Computed values

With LAK on r2SCAN+rVV10 geometries, we obtain for 2H-MoS2 (P63/mmc) with Fe on 4.17% of the Mo sites (7.7×10²⁰ cm⁻³) (bulk layered crystal, periodic array of neutral dopants, at the undoped r2SCAN+rVV10 lattice, site symmetry mm2, no spin-orbit coupling) (remark: not checked against measurements; another form is close in energy, and other methods may prefer it) a shift on doping of the fourth-lowest level into which the conduction band edge splits (minority spin) of 0.276 eV and a spectral weight of the fourth-lowest level into which the conduction band edge splits (minority spin) of 12 %.
Calculations on 4H-SiC (P63mc) with Ti on 1.56% of the C sites (7.6×10²⁰ cm⁻³) (periodic array of neutral dopants, site beside 4 Si (quasi-cubic), at the undoped r2SCAN lattice, site symmetry m, no spin-orbit coupling) with LAK on r2SCAN geometries (remark: not checked against measurements) yield a fourth-lowest split CBM level, shift on doping of 0.319 eV and a spectral weight of the fourth-lowest split conduction-band-edge level of 21 %.
Calculations on 2H-WS2:Os (P63/mmc, [Os] = 7.7×10²⁰ cm⁻³, 4.17% of W sites) (bulk, supercell with neutral dopants, fixed undoped r2SCAN+rVV10 lattice, Wyckoff site symmetry mm2, spin-orbit coupling omitted) with r2SCAN on r2SCAN+rVV10 geometries (remark: not checked against measurements) yield a fourth-lowest split CBM level, shift on doping of 0.029 eV, a spectral weight of the fourth-lowest split conduction-band-edge level of 18 %, a shift on doping of the fifth-lowest level into which the conduction band edge splits of 0.332 eV and a spectral weight of the fifth-lowest level into which the conduction band edge splits of 9 %.